Calculated properties

| compound | space group | system | theory | remark | formation enthalpy [eV] |
|---|---|---|---|---|---|
| tetragonal Ga3LaMg4 | P4/mmm | V_Ga× (8-fold site), 32-atom host supercell, chemical potentials taken from the elemental phases | HSE06 | doubtful: it includes the strain energy of another functional's geometry | 1.21 |
| monoclinic TlNa2As | P2_1/m | Na_Tl×, 32-atom host supercell, chemical potentials taken from the elemental phases | LDA | doubtful: it includes the strain energy of another functional's geometry | -0.17 |